Simulation summary

reaction Ir(Me-amd)(CO)2* → Ir(CO)2* + Me-amd* on Ir(111) precovered with 5.6 NH per nm², 1.61 nm² cell, Me-amd: N,N'-dimethylacetamidinate; rev-vdW-DF2 (remark: the layer has a lower arrangement that the search missed; the layer rearranges into a higher form than its reference, and a lower one may exist; the search may have missed a lower arrangement of the layer); Ir-N distance in the transition state (breaking bond) 2.32 Å; magnitude of the transition state's imaginary frequency (rigid slab) 54 cm-1; net Bader charge on the adsorbate in the transition state -0.65 e; zero-point correction to the forward barrier -0.05 eV